Calculated properties

SrFe2HfO6 (space group R32) / DFT (PBEsol) (remark: doubtful) / atomic volume: 10.6 A^3/atom
Ga3P2As (space group P-3m1) / r2SCAN+D3(BJ) / near-Fermi-level density of states (DOS, window half-width ≈ 0.2 eV): 0.413 states/eV per atom
Al₂TeSe (space group P6₃mc) / r2SCAN+D3(BJ) (remark: without LO-TO splitting) / top zone-centre optical mode: 451 cm^-1
Sc₃Y₂N₅ (space group Immm) / DFT (r2SCAN) / lattice parameter a: 3.301 Å / unit cell dimension b: 4.690 Å / unit-cell parameter c: 16.54 Å / calculated density: 4.965 g/cm3 / average distance from each atom to its closest neighbor: 2.298 Å